Task: estimate the HSE06 result for lutetium(III) telluride (space group P21/m).
Answer: average volume per atom 34.0 A^3/atom

Q: What does HSE06 give for MgBaSe2 (space group P4/mmm)?
A: The computed bandgap energy is 1.11 eV.

Q: What does PBEsol give for Ga2SbSe (space group R-3m) (remark: without LO-TO splitting)?
A: The highest optical phonon frequency at Γ is 156 cm^-1.

Q: What does r²SCAN+D4 give for Al2CaB2O7 (space group R32) (under an applied pressure of 8 GPa)?
A: The computed smallest direct gap is 5.626 eV.